DFT results

Crystal & System & Method & Remark & Magnetic moment at the Ni solute site [μB] \\
\hline
Ni at the Σ3 (112) symmetric tilt boundary with a [1$\bar{1}$0] tilt axis in fcc rhodium & substitutional (Rh replaced), solute loading 5.65 atoms per nm² & LDA & the functionals differ on the solute's moment & 0.00 \\